trigonal Ge6 Pb2 Si3 Sn1 [P31m, #157] by PBEsol => elastic stiffness constant C44 27.85 GPa, VRH Poisson's ratio 0.271, polycrystalline longitudinal sound velocity 4.170 km/s, transverse acoustic velocity v_T in polycrystalline form 2.337 km/s, Debye temperature from elastic constants 262.8 K
orthorhombic Ge1 O4 Si1 [Pnc2, #30] by PBE => unit-cell edge length a 4.688 Å, b-axis lattice constant 4.246 Å, c lattice constant 5.242 Å